crystal; space group; case; method; unrelaxed E_form [eV]; change in total magnetic moment [μB]
Sc2RhB6; Pbam, #55; neutral missing Sc atom, site 4g at 0.06 0.13 0, Sc-rich; r2SCAN meta-GGA; 4.26; 0.0